Compound	Symmetry	System	Method	Remark	Result
alpha-quartz SiO2	P3_221, trigonal	H-Mg pair (H_i–Mg_Si), lowest-energy structure taken separately for each charge	HSE06	the supercell may bias an open shell's anisotropy; not checked against measurements	change in formation energy at a hydrostatic volume change of -1.5% (charge 0) 86 meV; change in formation energy at a hydrostatic volume change of +1.5% (charge 0) -88 meV; change in formation energy at -2% biaxial strain in the (001) plane (charge 0) 281 meV; change in formation energy at +2% biaxial strain in the (001) plane (charge 0) -323 meV; change in formation energy at -1% strain under uniaxial stress along [100] in the most favourable orientation (charge 0) 11 meV; change in formation energy at +1% strain under uniaxial stress along [100] in the most favourable orientation (charge 0) -109 meV
reaction TaBr5(g) + SiH2Cl2(g) → Ta(SiHCl2)Br4(g) + HBr(g)	-	-	ωB97X-D3(BJ)	an atom bridges the metal and another atom in the product	Ta-Si distance (new bond in the first product) 2.55 Å; Ta-Si Mayer bond order (new bond in the first product) 0.86; Hirshfeld charge on the Ta in the first product 0.37 e